DFT results

Within PBEsol on HSE06 geometries, a complex of boron at the gallium position and manganese at the gallium position in gallium nitride (charge 0, spin 2, about C1 symmetry, nucleus: Ga with 4 N at 1.93 to 1.96 Å, 3.28 Å from the atom with the most spin) is found to have a ⁶⁹Ga quadrupole coupling constant of 1.75 MHz and a net spin within the atom's Voronoi cell of 0.014 electrons.